Calculated properties

magnesia (MgO), zirconium at the magnesium position, charge +1, spin 1/2, about D4h symmetry, nucleus: Mg with 6 O at 2.07 to 2.14 Å, 3.02 Å from the atom with the most spin, mean of 4 alike by PBEsol on HSE06 geometries (remark: the isotropic part lacks core polarization) -> isotropic ²⁵Mg hyperfine coupling a -0.04 MHz, axial ²⁵Mg hyperfine coupling b (A∥ = a + 2b) -0.20 MHz